Simulation summary

product complex of the gas-phase protolysis MnCp2 + CH3SH → Mn(CH3S)Cp + CpH, sextet / ωB97X-D3(BJ) / H-C bond distance (bond that forms during the reaction): 1.10 Å / Mayer bond index of the H-C bond that the reaction creates: 0.91
reactant complex of the gas-phase protolysis Co(EtCp)2 + HCOOH → Co(EtCp)(HCOO) + EtCpH, doublet; EtCpH: 1-ethylcyclopentadiene / ωB97X-D3(BJ) / H-C bond distance (bond that forms during the reaction): 2.15 Å / Mayer bond index of the H-C bond that the reaction creates: 0.04